{"formula": "Si(001)-(2×1):H surface, apart from the reacting sites", "case": "reaction BH2* + H* → BH* + H2(g) (elimination from an adsorbed fragment; the group's H leaves with the other site's H) at the two atoms of one dimer (Si-BH2 and Si-H), 2.36 nm² cell", "xc": "r2SCAN+rVV10", "remark": "the path's product lies well above the lowest", "change in zero-point energy on reaction to the separated products [eV]": -0.19}